{"compound": "rhombohedral La2PtAu", "space_group": "R-3m", "method": "WC", "enthalpy of formation [eV/atom]": -0.84}
{"compound": "monoclinic Cd5ZnTe2S2Se2", "space_group": "Cm", "method": "DFT-LDA", "remark": "doubtful: it includes the strain energy of another functional's geometry", "enthalpy of formation [eV/atom]": -0.48}
{"compound": "Al4NP2As", "space_group": "Pm", "method": "MACE-MPA-0 (machine-learned potential)", "enthalpy of formation [eV/atom]": -0.63}
{"compound": "MnCu2SnTe3Se", "space_group": "Cm", "method": "DFT (PBEsol)", "enthalpy of formation [eV/atom]": -0.10}